Crystal & Space group & Case & Method & Lower limit of the electrochemical stability window vs. Li [V] & Li capacity of the first reduction step [mAh/g] & Upper limit of the electrochemical stability window vs. Li [V] & Specific capacity for lithium removal in the first oxidation step [mAh/g] \\
\hline
Li2BeF4 & Fd-3m & metal: Li & r2SCAN & 1.03 & 542 & 6.40 & 271 \\
LiAlO2 & C2/m & metal: Li & r2SCAN & 0.16 & 915 & 3.52 & 325 \\
Li$_4$TiS$_4$ & I$\bar{4}$2m & metal: Li & r²SCAN+rVV10 & 1.74 & 131 & 2.27 & 263 \\
antifluorite lithium selenide & - & metal: Li & r2SCAN & 0.00 & 0 & 2.14 & 577 \\